- Ba₂AgCuBi₂ (space group P6̄m2): PBEsol volume 31 Å³/atom
- TiNbIn (space group I4mm), using the HfNbIn cell parameters: r2SCAN mean distance to the nearest neighbour 2.936 Å, mean distance from the Ti site to its 14 nearest neighbours 3.180 Å
- SnTiPtSe₆ (space group R3): LDA (remark: doubtful: it includes the strain energy of another functional's geometry) energy of mixing from SnPt2Se6 and SnTi2Se6 in the R-3 structure 54.90 meV/atom
- Ga4P2AsSb (space group P3m1), -1% uniaxial strain along [1-100]: r2SCAN volume 23 Å³/atom
- FePtNi (space group I4mm), +2.4% biaxial (110) strain at constant perpendicular cell length: LDA net magnetic moment 1.2 μB/atom
- La2W4Pb3SiC2 (space group I4mm): r2SCAN density 11.88 g/cm³, mean distance to the nearest neighbour 2.457 Å, lattice constant a 6.093 Å, lattice constant c 12.71 Å, mean distance from Pb to its 5 nearest neighbours 2.852 Å
- Cd₃Te₂Se (space group Cm): PET-OMat-S (machine-learned potential) highest zone-centre vibration of the computed cell 164.9 cm⁻¹, energy of mixing from CdSe and CdTe in the R3m structure 10.82 meV/atom
- Cs₄Mg₂Cd₂As₃P (space group Fmm2): HSE12s calculated smallest direct gap 1.401 eV
- GeSb₄STe₆ (space group P3̄m1): LDA volume 29 Å³/atom
- KTlLi3I5 (space group Cm): r2SCAN volume 35 Å³/atom
- BiCrF₆ (space group R3̄): r2SCAN (remark: doubtful: two programs disagree under PBEsol) lattice constant a 5.267 Å
- HgPtCl₆ (space group C2/m), uniaxial strain ε = -3% along [001]: rVV10 (remark: without LO-TO splitting) highest zone-center phonon frequency 312 cm-1
- CaNbSbO₆ (space group Cm): PBEsol elastic Debye temperature 438.5 K
- In4P3Sb (space group R3m): PET-OMat-S (machine-learned potential) (remark: without LO-TO splitting) highest zone-center phonon frequency 303 cm-1
- BaMnFeP2 (space group I-4m2): PET-OMat-S (machine-learned potential) volume 19 Å³/atom
- TiNb₂Si₂C₅ (space group P3m1): SevenNet-0 (machine-learned potential) volume 12 Å³/atom
- CoNi₃ (space group R3̄m), under biaxial strain of +2.4% in the (0001) plane: HSE06 volume 12 Å³/atom
- Ti₂VMo₂ (space group R3̄m): SCAN+rVV10 volume 15 Å³/atom
- LuAgSSe (space group R-3m), -3% biaxial strain in the (11-20) plane: HSE06 calculated band gap 2.3 eV
- Cu4TiTe4 (space group I-42m), +1.5% uniaxial strain along [110]: PBEsol calculated smallest direct gap 1.170 eV
- VBiO₅ (space group C2/c): HSE06 density 5.128 g/cm³, mean distance to the nearest neighbour 1.788 Å, lattice constant a 7.342 Å, lattice constant b 8.841 Å, lattice constant c 7.482 Å, β of the conventional cell 115.0 °
- ordered In₀.₅Al₀.₅Se (space group C2/m): PBEsol (remark: without LO-TO splitting) highest zone-center phonon frequency 434 cm-1
- K₃Au₂Br (space group P4/mmm): MACE-MPA-0 (machine-learned potential) (remark: without LO-TO splitting) highest zone-center phonon frequency 133 cm-1
- TaCoSi (space group F-43m): r2SCAN highest zone-centre vibration of the computed cell 376.4 cm⁻¹